Within r2SCAN+rVV10, cubic LiF(100) covered by hexagonal Lu(10-10) (remark: this method failed a lab check: work of separation) is found to have a work of interfacial separation of 0.575 J m-2.
Within r2SCAN+rVV10 with HSE06 band edges, a film of Pd(111) on Sr-terminated orthorhombic perovskite-type SrZrO3(101) is found to have an electron injection barrier of 2.64 eV.
orthorhombic CsS(010) covered by cubic SrO(100), fit 2 was studied in r2SCAN+rVV10, where its work of interfacial separation equals 0.303 J m-2, its smallest cross-interface atomic separation equals 2.72 Å and its interface dipole potential step ΔV equals -0.220 eV.
P213 RhSi(100) on Fm-3m SrS(100) was studied in r2SCAN+rVV10 (remark: this method failed a lab check: work of separation), where its work of interfacial separation equals 0.806 J m-2.
Within GGA-PBEsol, hexagonal Hf5Si3N (space group P63/mcm) is found to have an elastic shear modulus of 121 GPa and an elastic modulus (E) of 295 GPa.
cubic BeSe(110) covered by tetragonal In(110), fit 2 was studied in r2SCAN+rVV10 (remark: this method failed a lab check: work of separation), where its work of interfacial separation equals 0.335 J m-2.
Within r2SCAN+rVV10, R-3m PtCoO2(01-12) on F-43m BeTe(110) (remark: this method failed a lab check: work of separation) is found to have a work of interfacial separation of 0.980 J m-2.
Within r²SCAN, rhombohedral Al26Ti6O43 (space group R-3) is found to have a crystal density of 4.19 g/cm3, an energy relative to competing phases of 45 meV/atom, a cohesive energy of 6.38 eV atom⁻¹ and a total density of states (TDOS) at EF of 0.06 per eV per atom.
cubic SrS(100) covered by rhombohedral HgIn(10-14), fit 2 was studied in r2SCAN+rVV10 (remark: this method failed a lab check: work of separation), where its work of interfacial separation equals 0.550 J m-2.
Within r2SCAN+rVV10, tetragonal CuBS2(101) covered by tetragonal CaWO4(001) is found to have a work of interfacial separation of 0.571 J m-2, a smallest cross-interface atomic separation of 1.97 Å and an interface dipole potential step ΔV of -0.428 eV.
Within r2SCAN+rVV10 with HSE06 band edges, SiO2(100) (P41212) on a tetragonal CuInS2(101) substrate is found to have a valence band discontinuity ΔEv (positive if higher in SiO2) of -3.62 eV and a conduction band discontinuity ΔEc (positive if higher in SiO2) of 2.75 eV.
Within r2SCAN+rVV10 with HSE06 band edges, cubic NaI(100) on a tetragonal AgGaTe2(110) substrate, fit 2 is found to have a valence band discontinuity ΔEv (positive if higher in NaI) of -1.34 eV and a conduction band discontinuity ΔEc (positive if higher in NaI) of 2.07 eV.
R-3m Al4C3(0001) on P63/mmc InGaO3(0001) was studied in r2SCAN+rVV10 with HSE06 band edges, where its valence band discontinuity ΔEv (positive if higher in Al4C3) equals 3.97 eV and its conduction band discontinuity ΔEc (positive if higher in Al4C3) equals 2.82 eV.
cubic PrCd(100)/cubic AlSb(100), fit 2 was studied in r2SCAN+rVV10 with HSE06 band edges (remark: this method failed a lab check: a barrier's change between two metals on one substrate; 4f levels left out), where its electron injection barrier equals 0.789 eV and its hole injection barrier equals 0.765 eV.
monoclinic LuTaO4(010) covered by cubic Au(111) was studied in r2SCAN+rVV10 (remark: this method failed a lab check: work of separation), where its work of interfacial separation equals 0.485 J m-2.
orthorhombic CaZrO3(010) on an orthorhombic BaTiO3(100) substrate was studied in r2SCAN+rVV10 with HSE06 band edges, where its valence band discontinuity ΔEv (positive if higher in CaZrO3) equals -0.432 eV and its conduction band discontinuity ΔEc (positive if higher in CaZrO3) equals 1.69 eV.
cubic MgO(100) covered by cubic HfN(100) was studied in r2SCAN+rVV10 (remark: this method failed a lab check: work of separation), where its work of interfacial separation equals 0.728 J m-2.
L12 VCo3 was studied in r²SCAN, where its bulk modulus K equals 223 GPa.
Within r2SCAN+rVV10 with HSE06 band edges, rhombohedral CuAlO2(01-12) on a rhombohedral AgScO2(01-12) substrate, fit 2 is found to have a valence band discontinuity ΔEv (positive if higher in CuAlO2) of 0.674 eV and a conduction band discontinuity ΔEc (positive if higher in CuAlO2) of 0.649 eV.
hexagonal Zr6Re6AlSi5 (space group P-62m) was studied in r²SCAN, where its crystal density equals 10.44 g/cm3, its energy relative to competing phases equals 33 meV/atom, its cohesive energy equals 6.66 eV atom⁻¹ and its total density of states (TDOS) at EF equals 0.38 per eV per atom.
cubic C(100) covered by rhombohedral CuAlO2(01-12) was studied in r2SCAN+rVV10, where its smallest cross-interface atomic separation equals 1.41 Å.
tetragonal CdGeAs2(100) covered by cubic LiBr(100) was studied in r2SCAN+rVV10, where its work of interfacial separation equals 0.226 J m-2, its smallest cross-interface atomic separation equals 2.99 Å and its interface dipole potential step ΔV equals -0.232 eV.
trigonal CuBeAlSi2S7 (space group P31) was studied in r²SCAN, where its magnetic moment equals 0.00 μ_B/atom.
cubic RbF(100) on a cubic MgSe2(100) substrate was studied in r2SCAN+rVV10 with HSE06 band edges, where its valence band discontinuity ΔEv (positive if higher in RbF) equals -2.11 eV and its conduction band discontinuity ΔEc (positive if higher in RbF) equals 2.96 eV.